Calculated properties

DFT (r2SCAN) run on Hf5CoRu4 [P4/mmm] (remark: metallic, and in good metals electrons carry most of the heat) finished: K/G = 1.95, longitudinal wave speed c_L = 4.92 km/s, shear wave velocity = 2.71 km/s, average sound speed v_avg = 3.02 km/s, θ_D = 352 K, minimum phonon thermal conductivity = 0.88 W/(m K)
hybrid DFT (HSE06) run on Rb4RuH6 [R-3c] finished: calculated band gap = 1.66 eV
DFT (r2SCAN) run on Ga3Ir4La2Mn [P-4m2, no. 115] finished: net spin moment = 0.00 μB per atom
DFT (r2SCAN) run on CuO8P2V [P2_1/m, no. 11] finished: K/G = 1.16, longitudinal wave speed c_L = 5.40 km/s, shear wave velocity = 3.42 km/s, average sound speed v_avg = 3.76 km/s, θ_D = 500 K, minimum phonon thermal conductivity = 1.4 W/(m K)